Computed values

C2 F4 Lu3 Sc1 [Cm]; HSE; crystallographic density D_x 8.171 g/cm3; average nearest-neighbour interatomic distance 2.290 angstrom; a 14.25 angstrom; b 3.490 angstrom; cell parameter along the c axis 6.041 angstrom; β (conventional cell) 115.0 degrees